{"formula": "NiCrSb2", "sg": "P63/mmc", "xc": "r2SCAN", "remark": "not the ground state", "net magnetic moment [μB/atom]": 0.96}
{"formula": "FeNiHf2O6", "sg": "R3", "xc": "SCAN+rVV10", "net magnetic moment [μB/atom]": 0.60}
{"formula": "TaWMoCo5", "sg": "Amm2", "xc": "optB88-vdW", "net magnetic moment [μB/atom]": 0.11}
{"formula": "Cu3AsS3Se", "sg": "Cm", "xc": "WC", "theoretical band gap [eV]": 0.00}
{"formula": "Y5ScNi2Zn4", "sg": "C2/m", "xc": "AM05", "theoretical band gap [eV]": 0.00}
{"formula": "CaSiF6", "sg": "R-3", "xc": "HSE06", "remark": "doubtful: it relaxed to a cell whose proportions differ from the given one's by over 8%", "mean electron effective mass [m_e]": 0.61}
{"formula": "NbO2", "sg": "P-6m2", "xc": "rev-vdW-DF2", "formation energy [eV/atom]": -2.44, "expt.": "NbO2 (I41/a): formation enthalpy = -794 kJ/mol"}
{"formula": "Mn6B2Si", "sg": "Immm", "case": "biaxially strained by -0.8% in the (100) plane", "xc": "PBEsol", "theoretical band gap [eV]": 0.00}